Simulation summary

1. a-InGaZnO4 (6.9 OH/nm²), surface Ga atom (bonded to 3 O, and to O of the adsorbate; 1.1 Å below the adsorbate-free surface's top heavy atom) beside the adsorbed product of the step O-GaEt2* + H2O → O-GaEt(OH)* + C2H6 (earlier: GaEt3 binds at O-H and loses Et as C2H6), adsorbed at an areal density of 0.86/nm²: r2SCAN+rVV10 (remark: one small patch, and a learned potential made the glass; the surface is metastable, as it has a lower form; the product may have lower forms) shortest Ga–O bond 1.82 Å, d_max(Ga–O) 1.87 Å, r(Ga_surf–O_ads) 1.91 Å